Simulation summary

When ClCuMgP (space group Pmm2) (uniaxial strain ∥ [100]: +0.75%) is calculated with LAK, the calculated E_g is 0.0 eV.

When PbCP2H5I3 (space group Amm2) is calculated with LAK, the calculated minimum direct band gap is 1.845 eV.